Relaxed structures from a DFT study of F on O's site in a stack of amorphous SiO2 between TaN(001) electrodes with 4.0 more O per nm²

They can include metastable forms and reference structures, such as a clean host or a free molecule. Learned potentials proposed many of the starting structures, and made any amorphous part.

A periodic cell (FN65O103Si47Ta65), relaxed in r2SCAN:
281
Lattice="11.2093 0 0 0 11.2093 0 0.1542 0.5646 28.8184" pbc="T T T"
Ta 10.759 2.921 0.039
Ta 9.9 7.298 0.049
N 0.884 7.595 0.033
N 0 0.731 0.067
N 8.61 2.356 0.053
N 1.705 3.245 0.057
N 6.005 4.188 0.07
N 10.271 5.07 0.137
N 3.364 5.954 0.094
N 7.696 6.82 0.107
Ta 7.208 8.949 0.125
Ta 9.101 0.215 0.233
Ta 2.225 1.048 0.2
N 8.169 4.702 1.622
Ta 5.185 8.59 2.042
Ta 4.164 1.7 2.14
N 6.417 2.008 2.103
N 4.031 3.911 2.103
N 1.113 5.29 2.09
N 5.509 6.368 2.133
Ta 9.554 9.48 2.136
Ta 2.601 10.253 2.067
N 10.822 2.86 2.197
Ta 1.889 3.258 2.234
Ta 3.231 5.941 2.235
N 9.905 7.26 2.215
N 3.038 8.103 2.2
Ta 6.766 10.914 2.19
N 8.826 0.439 2.274
Ta 11.049 0.61 2.273
N 1.983 1.113 2.348
Ta 8.562 2.643 2.284
Ta 6.187 4.235 2.295
Ta 10.173 5.011 2.308
Ta 7.743 6.656 2.326
Ta 0.954 7.493 2.26
N 7.435 8.821 2.27
N 0.533 9.715 2.299
N 4.658 10.763 2.294
N 4.432 1.53 4.323
Ta 6.49 2.205 4.275
Ta 10.614 2.942 4.295
Ta 3.793 3.66 4.267
Ta 1.317 5.579 4.268
Ta 5.713 6.343 4.295
Ta 9.83 7.026 4.329
N 5.034 8.409 4.263
N 2.57 10.234 4.335
N 6.928 11.197 4.34
Ta 9.154 0.218 4.419
N 0.084 0.894 4.411
Ta 8.172 4.628 4.406
N 3.542 5.852 4.435
N 0.684 7.726 4.423
N 9.405 9.234 4.379
N 8.586 2.396 4.525
N 1.584 3.401 4.452
Ta 7.19 8.963 4.484
Ta 0.33 9.894 4.545
Ta 4.781 10.557 4.514
Ta 2.244 1.283 4.578
N 5.944 4.244 4.573
N 7.753 6.808 4.626
Ta 2.898 7.983 4.553
N 10.382 5.007 4.67
N 8.896 0.426 6.536
Ta 4.12 1.667 6.524
N 6.332 1.942 6.487
Ta 5.313 8.629 6.511
Ta 6.797 10.953 6.533
Ta 11.101 0.57 6.572
Ta 1.828 3.204 6.634
N 3.871 3.856 6.56
N 8.197 4.593 6.578
Ta 3.294 6.014 6.617
N 9.998 7.193 6.635
Ta 1.022 7.548 6.581
Ta 9.473 9.478 6.619
Ta 2.442 10.146 6.56
N 1.997 1.034 6.719
N 10.773 2.805 6.724
N 1.267 5.378 6.673
N 5.586 6.38 6.682
N 3.184 8.15 6.692
N 7.472 8.772 6.661
N 4.584 10.729 6.667
Ta 8.484 2.53 6.775
Ta 5.986 4.178 6.813
N 0.383 9.61 6.776
Ta 10.406 4.97 6.932
Ta 7.843 6.648 6.87
Ta 6.514 2.205 8.642
N 4.3 1.642 8.668
N 5.168 8.51 8.685
N 2.522 10.228 8.736
N 6.826 11.166 8.694
Ta 9.006 11.37 8.74
N 11.179 0.697 8.764
Ta 8.277 4.635 8.795
N 3.41 5.907 8.753
Ta 9.852 7.135 8.777
N 0.875 7.559 8.768
Ta 2.93 8.082 8.819
N 9.461 9.242 8.804
Ta 4.796 10.609 8.784
Ta 2.184 1.232 8.861
N 8.684 2.426 8.924
N 1.799 3.313 8.852
Ta 4.085 3.84 8.886
Ta 7.279 8.968 8.863
Ta 0.379 9.818 8.938
Ta 10.775 2.937 9.012
Ta 5.631 6.335 8.957
N 6.207 4.29 9.093
Ta 1.169 5.341 9.051
N 7.721 6.813 9.087
N 10.278 5.067 9.274
O 8.751 11.322 10.63
O 3.152 8.285 10.7
O 4.636 10.829 10.707
O 2.441 1.1 10.769
O 4.205 3.7 10.84
O 5.219 6.651 10.848
O 7.065 9.016 10.764
O 0.201 9.524 10.846
O 11.002 2.44 10.981
O 1.458 5.464 11.028
O 9.518 7.696 11.495
Si 3.655 0.499 11.642
Si 4.202 7.582 11.705
O 6.738 3.18 11.78
O 9.158 3.907 11.769
Si 5.113 3.131 12.027
Si 10.483 8.977 12.032
O 7.548 5.757 12.24
Si 8.54 11.226 12.196
Si 10.058 2.631 12.25
Si 6.593 9.199 12.289
O 4.561 1.644 12.372
Si 2.003 5.652 12.527
O 5.065 8.705 12.538
Si 7.786 4.18 12.57
Si 8.47 7.026 12.633
O 8.986 1.468 12.721
O 3.23 6.725 12.684
O 9.59 10.113 12.732
O 7.052 10.726 12.691
O 2.948 10.761 12.772
O 7.504 8.182 13.189
O 5.167 4.083 13.341
O 2.629 4.361 13.301
O 0.111 8.397 13.291
O 0.82 5.965 13.597
O 10.568 2.996 13.79
O 9.464 6.553 13.817
Si 10.984 7.037 14.103
O 8.133 3.927 14.166
Si 3.909 4.447 14.259
Si 2.512 10.765 14.284
O 1.039 11.431 14.735
Si 9.411 3.198 14.92
O 4.423 5.748 15.118
O 2.123 9.382 15.152
O 3.678 11.484 15.188
O 3.691 3.269 15.358
O 8.764 1.863 15.649
O 10.993 7.249 15.713
O 6.159 2.252 15.804
Si 1.03 10.336 15.974
O 10.08 3.978 16.208
Si 4.806 2.867 16.439
Si 7.455 1.632 16.534
O 10.847 9.707 16.506
Si 4.803 5.736 16.688
O 7.111 11.233 16.743
O 8.602 8.036 16.754
Si 10.275 8.19 16.792
Si 3.508 11.496 16.801
O 6.063 6.804 16.967
O 5.275 4.251 17.177
O 1.971 11.052 17.153
O 4.105 1.71 17.349
O 4.563 10.4 17.436
O 3.414 6.045 17.45
Si 10.825 3.667 17.623
Si 7.326 7.553 17.606
O 1.045 4.49 17.683
O 10.97 2.027 17.805
Si 6.068 10.714 17.844
O 7.54 2.249 18.057
F 6.615 9.104 18.06
O 10.698 7.748 18.26
Si 2.292 5.317 18.379
O 9.913 4.168 18.889
O 1.973 1.897 19.004
O 7.71 7.059 19.049
Si 0.492 1.291 19.074
O 1.706 6.58 19.19
O 6.228 11.521 19.201
O 3.125 4.255 19.287
O 0.527 10.901 19.37
Si 7.177 1.641 19.525
Si 0.314 7.289 19.575
Si 2.749 2.862 20.021
O 8.531 1.085 20.197
O 10.658 6.193 20.335
O 11.02 1.836 20.428
O 3.997 1.927 20.417
Si 9.804 4.845 20.364
O 6.372 2.645 20.526
O 0.556 8.558 20.503
O 8.263 5.253 20.738
Si 7.862 6.81 20.664
Si 0.478 10.128 20.824
O 7.723 10.053 21.102
O 1.785 3.284 21.263
O 6.605 7.567 21.437
O 8.936 7.783 21.446
Si 8.806 11.238 21.404
Si 5.159 2.067 21.523
O 10.271 10.569 21.485
Si 0.271 2.811 21.611
O 10.382 3.985 21.59
O 1.732 10.38 21.832
Si 7.688 8.714 22.006
O 5.969 0.869 22.255
O 8.5 0.747 22.825
O 4.263 2.652 22.769
O 0.234 2.01 22.983
Si 2.273 10.266 23.384
Si 7.053 1.067 23.476
O 7.674 9.252 23.503
O 3.496 11.358 23.524
O 2.815 8.824 23.909
Si 3.7 1.706 24.017
O 7.056 2.566 24.089
O 0.959 10.546 24.266
Si 0.712 2.273 24.503
O 2.274 1.961 24.686
O 0.752 3.866 24.721
O 6.597 11.302 24.65
O 8.582 7.544 24.909
O 5.733 4.62 25.023
O 3.953 6.659 24.977
O 5.122 9.081 24.994
Si 8.393 9.138 24.975
O 9.675 10.115 25.041
O 4.74 2.078 25.183
O 10.469 5.783 25.178
Si 3.722 8.268 25.161
Si 6.05 3.047 25.298
O 10.989 1.291 25.408
Si 11.088 10.854 25.417
Si 5.948 10.265 25.704
Si 0.277 4.793 25.941
Si 4.819 5.638 25.916
Si 9.352 6.619 25.958
O 7.369 9.537 26.235
O 8.399 5.548 26.7
O 3.129 8.554 26.654
O 6.672 2.778 26.767
O 1.278 5.713 26.831
O 5.103 11.035 26.799
O 3.988 4.616 26.872
O 5.688 6.634 26.868
O 0.378 10.385 26.853
O 10.822 3.706 26.955
O 10.027 7.679 26.964
Ta 8.253 4.914 28.494
Ta 3.192 8.721 28.591
N 5.32 8.965 28.59
N 2.665 10.747 28.636
N 4.459 2.106 28.717
Ta 6.526 2.581 28.702
N 9.484 9.923 28.718
Ta 3.952 4.29 28.791
Ta 1.398 6.007 28.751
Ta 5.807 6.94 28.765
Ta 0.454 10.278 28.798
Ta 4.883 11.081 28.767
N 7.041 11.704 28.8

A periodic cell (FN65O103Si47Ta65, net moment 1 μB), relaxed in r2SCAN:
281
Lattice="11.2093 0 0 0 11.2093 0 0.1542 0.5646 28.8184" pbc="T T T"
Ta 10.758 2.918 0.032
Ta 9.894 7.293 0.042
N 0.882 7.597 0.041
N 0.003 0.731 0.069
N 8.608 2.36 0.062
N 1.704 3.245 0.058
N 6.005 4.189 0.075
N 10.273 5.065 0.147
N 3.359 5.96 0.097
N 7.697 6.819 0.109
Ta 7.2 8.949 0.12
Ta 9.099 0.211 0.234
Ta 2.222 1.04 0.199
N 8.172 4.701 1.626
Ta 5.183 8.591 2.037
Ta 4.16 1.698 2.149
N 6.414 2.011 2.11
N 4.028 3.906 2.096
N 1.117 5.292 2.089
N 5.51 6.367 2.132
Ta 9.549 9.484 2.14
Ta 2.6 10.255 2.064
N 10.817 2.861 2.196
Ta 1.884 3.254 2.233
Ta 3.234 5.94 2.239
N 9.907 7.262 2.215
N 3.034 8.101 2.197
Ta 6.776 10.917 2.19
N 8.83 0.445 2.287
Ta 11.047 0.611 2.271
Ta 8.558 2.644 2.294
Ta 6.188 4.236 2.296
Ta 10.174 5.014 2.312
Ta 7.745 6.657 2.328
Ta 0.955 7.492 2.268
N 7.429 8.82 2.272
N 0.527 9.712 2.29
N 4.666 10.762 2.288
N 1.982 1.112 2.352
N 4.431 1.525 4.324
Ta 6.49 2.203 4.284
Ta 10.611 2.946 4.296
Ta 3.789 3.656 4.267
Ta 1.315 5.577 4.271
Ta 5.713 6.336 4.294
Ta 9.827 7.024 4.334
N 5.036 8.403 4.258
N 2.567 10.233 4.33
N 6.924 11.202 4.339
Ta 9.147 0.209 4.445
N 0.073 0.897 4.41
Ta 8.17 4.627 4.418
N 3.541 5.85 4.437
N 0.683 7.728 4.423
N 9.402 9.224 4.377
N 8.587 2.393 4.535
N 1.58 3.399 4.45
Ta 7.188 8.968 4.49
Ta 0.325 9.895 4.539
Ta 4.778 10.552 4.512
Ta 2.239 1.277 4.584
N 5.941 4.241 4.571
N 7.748 6.811 4.627
Ta 2.9 7.986 4.556
N 10.38 5.007 4.678
Ta 4.123 1.657 6.52
N 6.332 1.934 6.489
Ta 5.308 8.618 6.505
Ta 6.802 10.95 6.528
N 8.903 0.427 6.563
Ta 11.111 0.577 6.575
Ta 1.824 3.2 6.63
N 3.867 3.848 6.556
N 8.194 4.596 6.59
Ta 3.292 6.012 6.614
N 9.992 7.194 6.637
Ta 1.017 7.547 6.577
Ta 9.466 9.475 6.609
Ta 2.447 10.151 6.555
N 2.004 1.037 6.74
N 10.77 2.807 6.745
N 1.266 5.376 6.672
N 5.585 6.372 6.686
N 3.176 8.15 6.702
N 7.46 8.777 6.683
N 4.595 10.721 6.672
Ta 8.474 2.528 6.784
Ta 5.98 4.165 6.812
N 0.382 9.616 6.777
Ta 10.404 4.972 6.94
Ta 7.842 6.651 6.873
N 4.292 1.631 8.662
Ta 6.515 2.21 8.651
N 3.414 5.9 8.748
N 5.173 8.511 8.68
N 2.524 10.221 8.736
N 6.828 11.151 8.685
N 11.178 0.689 8.774
N 1.795 3.299 8.85
Ta 8.285 4.632 8.81
Ta 9.854 7.126 8.792
N 0.881 7.556 8.766
Ta 2.933 8.083 8.833
N 9.463 9.247 8.793
Ta 4.795 10.608 8.801
Ta 9.012 11.373 8.763
Ta 2.169 1.21 8.895
N 8.691 2.43 8.928
Ta 4.073 3.824 8.887
Ta 7.283 8.953 8.894
Ta 5.634 6.336 8.965
Ta 0.388 9.803 8.953
Ta 10.78 2.938 9.051
N 6.2 4.298 9.08
Ta 1.181 5.343 9.061
N 7.723 6.807 9.093
N 10.289 5.06 9.284
O 8.742 11.312 10.636
O 3.173 8.284 10.7
O 4.626 10.816 10.707
O 2.446 1.074 10.781
O 4.213 3.664 10.818
O 5.222 6.647 10.84
O 7.058 9.012 10.772
O 0.211 9.502 10.838
O 11.006 2.444 10.999
O 1.472 5.454 11.004
O 9.53 7.669 11.462
Si 3.655 0.474 11.68
O 6.747 3.16 11.745
Si 4.209 7.569 11.721
O 9.154 3.881 11.762
Si 5.127 3.113 12.019
Si 10.502 8.934 12.035
O 7.56 5.738 12.204
Si 8.558 11.203 12.216
Si 10.063 2.63 12.289
Si 6.611 9.174 12.319
O 4.576 1.627 12.36
Si 2.016 5.612 12.52
O 5.079 8.685 12.544
Si 7.782 4.162 12.57
Si 8.497 6.988 12.623
O 9.012 1.441 12.726
O 3.224 6.704 12.661
O 9.609 10.079 12.712
O 7.07 10.703 12.699
O 2.958 10.74 12.797
O 2.647 4.294 13.219
O 7.535 8.149 13.174
O 5.18 4.086 13.304
O 0.137 8.338 13.266
O 0.831 5.906 13.572
O 10.548 3.006 13.82
O 9.498 6.511 13.788
Si 11.017 6.989 14.115
O 8.121 3.924 14.156
Si 3.895 4.365 14.236
Si 2.561 10.688 14.334
O 1.103 11.363 14.805
Si 9.392 3.22 14.97
O 4.311 5.676 15.089
O 2.146 9.28 15.13
O 3.761 11.342 15.223
O 3.699 3.13 15.252
O 8.745 1.902 15.695
O 11.063 7.189 15.706
O 6.148 2.199 15.84
Si 1.091 10.226 16.023
O 10.074 4.027 16.226
Si 4.76 2.79 16.419
O 10.902 9.608 16.536
Si 7.452 1.652 16.625
Si 4.759 5.707 16.655
O 8.653 7.913 16.7
Si 10.28 8.097 16.8
Si 3.595 11.382 16.85
O 6.029 6.715 16.868
O 7.197 11.277 16.921
O 5.151 4.193 17.142
O 2.061 10.896 17.191
O 4.029 1.671 17.333
Si 7.624 6.75 17.341
O 3.382 6.066 17.423
O 4.679 10.389 17.526
Si 10.81 3.733 17.657
O 1.035 4.541 17.697
O 10.95 2.091 17.824
Si 6.176 10.685 18.046
O 7.543 2.402 18.092
O 10.711 7.622 18.264
Si 2.294 5.359 18.387
F 6.745 9.304 18.51
O 9.933 4.238 18.943
O 1.96 1.922 19.019
O 7.628 6.954 18.951
Si 0.471 1.339 19.077
O 1.746 6.611 19.236
O 6.15 0.538 19.261
O 3.12 4.287 19.29
O 0.493 10.946 19.343
Si 7.146 1.798 19.554
Si 0.332 7.285 19.605
Si 2.735 2.902 20.02
O 8.502 1.224 20.235
O 11.013 1.858 20.448
O 3.983 1.988 20.449
Si 9.82 4.897 20.433
O 10.752 6.194 20.459
Si 7.831 6.859 20.539
O 0.54 8.604 20.473
O 6.36 2.801 20.594
O 8.295 5.329 20.802
Si 0.439 10.167 20.788
O 7.666 10.176 21.105
O 8.923 7.902 21.233
O 1.769 3.328 21.267
O 6.608 7.608 21.394
Si 8.783 11.323 21.383
Si 5.152 2.159 21.534
O 10.237 10.618 21.457
Si 0.266 2.835 21.623
O 10.355 3.983 21.649
O 1.691 10.418 21.82
Si 7.689 8.771 21.894
O 5.958 0.954 22.271
O 8.514 0.792 22.841
O 4.246 2.707 22.806
O 0.271 2.008 22.99
Si 2.26 10.291 23.346
O 7.717 9.235 23.437
Si 7.062 1.104 23.463
O 3.484 11.38 23.508
O 2.807 8.844 23.882
Si 3.699 1.721 24.016
O 7.08 2.587 24.127
O 0.973 10.553 24.279
Si 0.73 2.267 24.506
O 6.598 11.31 24.622
O 2.287 1.957 24.737
O 0.769 3.862 24.735
O 8.583 7.547 24.909
Si 8.393 9.144 24.911
O 5.724 4.627 25.036
O 3.942 6.672 24.975
O 5.113 9.093 24.986
O 9.681 10.111 25.037
Si 3.713 8.286 25.12
O 4.746 2.072 25.196
O 10.468 5.78 25.178
Si 6.043 3.051 25.295
O 10.993 1.298 25.42
Si 11.084 10.862 25.403
Si 5.961 10.275 25.672
Si 0.277 4.793 25.933
Si 4.809 5.651 25.906
Si 9.351 6.623 25.946
O 7.374 9.536 26.191
O 3.121 8.559 26.634
O 8.402 5.553 26.706
O 6.657 2.793 26.782
O 1.271 5.716 26.838
O 5.128 11.031 26.797
O 3.976 4.635 26.877
O 5.679 6.637 26.871
O 0.367 10.39 26.854
O 10.815 3.716 26.962
O 10.038 7.663 26.971
Ta 8.251 4.921 28.493
Ta 3.187 8.715 28.55
N 5.309 8.964 28.586
N 2.671 10.737 28.633
N 4.459 2.111 28.727
Ta 6.529 2.585 28.693
Ta 1.395 6.009 28.746
N 9.486 9.917 28.727
Ta 4.89 11.083 28.749
Ta 3.949 4.293 28.782
Ta 5.807 6.94 28.759
Ta 0.455 10.282 28.78
N 7.041 11.708 28.803

A periodic cell (FN65O103Si47Ta65, net moment 1 μB), relaxed in r2SCAN:
281
Lattice="11.2093 0 0 0 11.2093 0 0.1542 0.5646 28.8184" pbc="T T T"
Ta 10.756 2.912 0.042
Ta 9.891 7.281 0.049
N 0.88 7.595 0.044
N 11.208 0.726 0.073
N 8.604 2.354 0.069
N 1.699 3.239 0.068
N 5.999 4.186 0.083
N 3.357 5.959 0.105
N 7.694 6.813 0.118
Ta 7.2 8.945 0.139
Ta 9.096 0.206 0.243
Ta 2.217 1.034 0.205
N 10.268 5.059 0.157
N 8.166 4.691 1.632
Ta 5.182 8.584 2.045
N 6.409 2.001 2.121
N 4.023 3.899 2.104
N 1.111 5.281 2.104
N 5.507 6.359 2.139
Ta 2.593 10.244 2.066
Ta 4.155 1.688 2.157
N 10.813 2.85 2.206
Ta 1.882 3.243 2.242
Ta 3.23 5.936 2.246
N 9.905 7.251 2.222
N 3.032 8.094 2.203
Ta 9.546 9.476 2.152
Ta 6.771 10.906 2.197
N 8.825 0.437 2.293
Ta 11.044 0.6 2.276
Ta 8.554 2.636 2.301
Ta 6.183 4.228 2.304
Ta 10.168 5.002 2.321
Ta 7.743 6.646 2.335
Ta 0.954 7.484 2.274
N 7.429 8.81 2.287
N 0.523 9.701 2.297
N 4.66 10.753 2.286
N 1.978 1.1 2.358
N 4.427 1.51 4.332
Ta 6.487 2.188 4.293
Ta 10.608 2.929 4.306
Ta 3.787 3.64 4.275
Ta 1.315 5.562 4.28
Ta 5.71 6.323 4.302
Ta 9.825 7.01 4.341
N 5.032 8.391 4.264
N 2.564 10.218 4.335
N 6.92 11.185 4.346
Ta 9.145 0.193 4.447
N 0.069 0.881 4.417
Ta 8.167 4.612 4.425
N 3.541 5.835 4.443
N 0.681 7.712 4.43
N 9.4 9.209 4.389
N 8.584 2.377 4.542
N 1.578 3.383 4.457
Ta 7.185 8.95 4.505
Ta 0.324 9.879 4.55
Ta 4.774 10.538 4.517
Ta 2.235 1.259 4.593
N 5.939 4.226 4.577
N 7.746 6.795 4.634
Ta 2.899 7.972 4.564
N 10.379 4.992 4.683
Ta 4.122 1.637 6.53
N 6.332 1.913 6.496
Ta 5.308 8.596 6.512
Ta 6.803 10.93 6.535
N 8.906 0.408 6.567
Ta 11.114 0.557 6.584
Ta 1.823 3.177 6.636
N 3.865 3.827 6.561
N 8.191 4.574 6.596
Ta 3.291 5.99 6.619
N 9.993 7.174 6.645
Ta 1.017 7.528 6.586
Ta 9.465 9.457 6.62
Ta 2.448 10.122 6.562
N 1.265 5.355 6.676
N 5.586 6.351 6.686
N 3.179 8.124 6.716
N 7.46 8.755 6.696
N 4.595 10.698 6.676
N 2.008 1.011 6.755
Ta 8.477 2.508 6.792
N 10.771 2.785 6.752
Ta 5.978 4.144 6.816
N 0.381 9.595 6.786
Ta 10.403 4.951 6.946
Ta 7.845 6.629 6.878
N 4.29 1.603 8.671
Ta 6.517 2.184 8.655
N 5.174 8.483 8.687
N 2.529 10.193 8.746
N 6.828 11.129 8.697
N 11.176 0.664 8.783
Ta 8.288 4.603 8.815
N 3.416 5.875 8.751
Ta 9.854 7.104 8.8
N 0.881 7.531 8.776
N 9.467 9.225 8.803
Ta 4.797 10.581 8.807
Ta 9.009 11.35 8.773
Ta 2.163 1.18 8.911
N 8.693 2.405 8.937
N 1.797 3.27 8.855
Ta 4.075 3.798 8.888
Ta 2.931 8.059 8.851
Ta 7.283 8.933 8.903
Ta 5.641 6.308 8.961
Ta 0.397 9.776 8.962
Ta 10.782 2.913 9.061
N 6.203 4.27 9.083
Ta 1.181 5.316 9.062
N 7.726 6.783 9.093
N 10.29 5.035 9.288
O 8.741 11.291 10.648
O 3.177 8.228 10.721
O 4.619 10.761 10.715
O 2.445 1.026 10.795
O 4.215 3.633 10.818
O 5.241 6.607 10.836
O 7.058 8.98 10.782
O 0.223 9.479 10.849
O 11.01 2.416 11.009
O 1.465 5.416 11.003
O 9.536 7.65 11.452
Si 3.658 0.426 11.69
Si 4.223 7.504 11.731
O 6.747 3.148 11.752
O 9.154 3.848 11.754
Si 5.129 3.074 12.014
Si 10.51 8.905 12.039
O 7.569 5.721 12.176
Si 8.565 11.175 12.229
O 4.596 1.579 12.342
Si 10.065 2.606 12.298
Si 6.617 9.136 12.331
Si 2.025 5.537 12.515
Si 7.788 4.152 12.56
Si 8.512 6.96 12.615
O 5.089 8.625 12.559
O 9.027 1.41 12.748
O 3.261 6.598 12.655
O 9.622 10.054 12.72
O 7.078 10.665 12.711
O 2.975 10.71 12.83
O 2.59 4.167 13.179
O 7.555 8.118 13.183
O 5.137 4.013 13.32
O 0.135 8.293 13.268
O 0.866 5.867 13.584
O 10.55 3.014 13.821
O 9.521 6.455 13.761
O 8.124 3.942 14.149
Si 11.034 6.937 14.113
Si 3.813 4.177 14.226
Si 2.638 10.543 14.374
Si 9.409 3.281 14.973
O 1.263 11.294 14.962
O 4.129 5.472 15.129
O 2.129 9.109 15.058
O 3.66 2.879 15.173
O 3.919 11.002 15.276
O 8.762 1.992 15.739
O 11.066 7.11 15.711
O 6.138 2.153 15.878
Si 1.177 10.05 16.068
O 10.103 4.133 16.196
Si 4.672 2.599 16.403
O 10.944 9.507 16.548
Si 4.73 5.529 16.638
O 8.639 7.813 16.564
Si 7.482 1.737 16.678
O 6.149 6.324 16.661
Si 10.246 8.017 16.778
Si 3.718 11.097 16.898
O 7.316 11.361 17.033
O 4.912 3.999 17.186
O 3.998 1.44 17.3
Si 7.156 7.495 17.268
O 2.225 10.526 17.263
O 3.508 6.146 17.491
Si 10.872 3.868 17.619
O 1.108 4.661 17.634
O 4.884 10.257 17.657
O 10.991 2.227 17.8
O 7.556 2.55 18.113
Si 6.317 10.782 18.175
O 10.552 7.582 18.287
Si 2.318 5.506 18.383
O 7.469 6.987 18.789
F 7.07 9.55 18.804
O 10.028 4.395 18.916
O 1.975 2.121 19.028
Si 0.499 1.503 19.073
O 1.725 6.822 19.091
O 6.141 0.722 19.292
O 0.557 11.112 19.323
O 3.048 4.5 19.427
Si 7.155 1.973 19.588
Si 0.302 7.391 19.575
Si 2.716 3.071 20.087
O 8.5 1.376 20.268
O 11.005 1.995 20.431
Si 9.868 5.037 20.41
Si 7.798 6.993 20.36
O 0.507 8.749 20.372
O 3.994 2.172 20.457
O 10.876 6.278 20.531
O 6.37 2.97 20.631
O 8.335 5.497 20.67
Si 0.456 10.297 20.747
O 8.916 8.066 20.966
O 7.662 10.33 21.146
O 6.63 7.716 21.309
O 1.747 3.401 21.36
O 10.253 10.752 21.416
Si 8.799 11.458 21.395
Si 5.164 2.289 21.548
Si 0.22 2.938 21.647
O 10.306 4.086 21.642
Si 7.73 8.864 21.799
O 1.697 10.474 21.809
O 5.977 1.062 22.236
O 4.251 2.769 22.84
O 8.533 0.883 22.872
O 0.17 2.084 22.998
Si 2.278 10.323 23.332
O 7.815 9.216 23.368
Si 7.056 1.153 23.457
O 3.516 11.4 23.489
O 2.815 8.867 23.865
Si 3.698 1.742 24.01
O 7.064 2.61 24.166
O 1.001 10.585 24.278
Si 0.704 2.287 24.499
O 6.558 11.3 24.548
O 2.26 1.95 24.677
O 0.789 3.874 24.764
O 8.583 7.539 24.906
Si 8.426 9.139 24.867
O 5.701 4.637 25.05
O 3.92 6.68 24.978
O 5.117 9.084 24.979
O 9.721 10.095 25.011
Si 3.707 8.297 25.111
O 4.719 2.081 25.218
O 10.461 5.776 25.191
Si 6.015 3.064 25.321
O 10.993 1.303 25.424
Si 11.103 10.868 25.4
Si 5.973 10.276 25.638
Si 4.785 5.661 25.915
Si 0.275 4.801 25.954
Si 9.339 6.619 25.952
O 7.399 9.557 26.125
O 3.117 8.572 26.628
O 8.389 5.551 26.713
O 6.637 2.799 26.801
O 5.161 11.023 26.789
O 3.959 4.641 26.887
O 1.265 5.725 26.856
O 5.662 6.643 26.878
O 0.372 10.392 26.856
O 10.809 3.718 26.974
O 10.027 7.657 26.98
Ta 8.243 4.913 28.498
Ta 3.183 8.712 28.543
N 5.308 8.96 28.592
N 2.674 10.734 28.631
N 4.452 2.105 28.733
Ta 6.521 2.578 28.71
N 9.488 9.91 28.739
Ta 4.891 11.075 28.739
Ta 3.944 4.288 28.79
Ta 1.392 6.011 28.766
Ta 5.803 6.937 28.766
Ta 0.459 10.278 28.783
N 7.038 11.702 28.812
